Calculations on BaPdZn2 (No. 166) (at the lattice parameters of BaCuZn2) with HISS+SOC yield an average DOS within approximately ±0.2 eV of the Fermi level of 0.532 states/eV per atom and a ⟨vF⟩ of 5.724 10⁵ m/s.
With HSE06, we obtain for VPd2Zn (No. 123) (at the lattice parameters of VNi2Zn) an average DOS within approximately ±0.2 eV of the Fermi level of 0.321 states/eV per atom and a ⟨vF⟩ of 6.664 10⁵ m/s.
With LDA, we obtain for TiNbSe4 (No. 10) an average DOS within approximately ±0.2 eV of the Fermi level of 0.489 states/eV per atom.
With HISS, we obtain for VZnAl2 (No. 119) an average DOS within approximately ±0.2 eV of the Fermi level of 0.269 states/eV per atom, a ⟨vF⟩ of 6.799 10⁵ m/s, a G_VRH of 77.60 GPa, an E_VRH of 194.4 GPa, an elastic tensor component C11 of 196.3 GPa and an elastic tensor component C12 of 154.3 GPa.
With r²SCAN, we obtain for MgSc2Zn (Fm-3m) an average DOS within approximately ±0.2 eV of the Fermi level of 0.911 states/eV per atom, a ⟨vF⟩ of 2.765 10⁵ m/s, a Drude ħω_p (rms average over x, y and z) of 2.999 eV and a directionally averaged resistivity–mean free path product of 16.74 10⁻¹⁶ Ω m².
Calculations on Al4N3P (No. 156) (under 3 GPa pressure) with TM yield an average DOS within approximately ±0.2 eV of the Fermi level of 0.078 states/eV per atom.
With r²SCAN, we obtain for CaCd3 (No. 221) an average DOS within approximately ±0.2 eV of the Fermi level of 0.545 states/eV per atom, a ⟨vF⟩ of 8.536 10⁵ m/s, a Drude ħω_p (rms average over x, y and z) of 7.535 eV and a directionally averaged resistivity–mean free path product of 9.033 10⁻¹⁶ Ω m².
Calculations on ordered CuIn0.2Al0.8 (No. 123) with PBEsol yield an average DOS within approximately ±0.2 eV of the Fermi level of 0.285 states/eV per atom.
With HSE06, we obtain for TaPt2 (No. 63) ([100] axis strained uniaxially by +0.75%) an average DOS within approximately ±0.2 eV of the Fermi level of 0.278 states/eV per atom, a strain-induced change in total energy of 0.969 meV atom⁻¹ and a uniaxial normal stress (compression negative) of 2.753 GPa.
Calculations on VAu (No. 11) with HSE06 yield an average DOS within approximately ±0.2 eV of the Fermi level of 0.488 states/eV per atom and a ⟨vF⟩ of 4.604 10⁵ m/s.
Calculations on Ta3NbW4 (Cmmm) with HSE06 yield an average DOS within approximately ±0.2 eV of the Fermi level of 0.624 states/eV per atom.
With PBEsol, we obtain for hexagonal yttrium disilicide ([0001] axis strained uniaxially by +0.8%) an average DOS within approximately ±0.2 eV of the Fermi level of 0.578 states/eV per atom, a ⟨vF⟩ of 6.998 10⁵ m/s, a strain-induced change in total energy of 0.522 meV atom⁻¹ and a uniaxial normal stress (compression negative) of 0.931 GPa.
Calculations on V2Al (No. 63) (+1% (010) biaxial strain) with vdW-DF-cx yield an average DOS within approximately ±0.2 eV of the Fermi level of 0.915 states/eV per atom.
With rev-vdW-DF2, we obtain for ScGe2InSe5 (No. 156) (at the lattice parameters of ScGe2BiSe5) an average DOS within approximately ±0.2 eV of the Fermi level of 0.342 states/eV per atom.
With HISS, we obtain for Nb3B2 (No. 127) an average DOS within approximately ±0.2 eV of the Fermi level of 0.204 states/eV per atom.
With r²SCAN, we obtain for LiAuSn (No. 194) an average DOS within approximately ±0.2 eV of the Fermi level of 0.236 states/eV per atom, a Drude ħω_p (rms average over x, y and z) of 6.457 eV, a bare in-plane plasma frequency ωp,ab of 5.676 eV, a free-carrier plasma energy in the c direction of 7.788 eV, a directionally averaged resistivity–mean free path product of 13.57 10⁻¹⁶ Ω m² and a resistivity–mean free path product in the basal plane of 16.12 10⁻¹⁶ Ω m².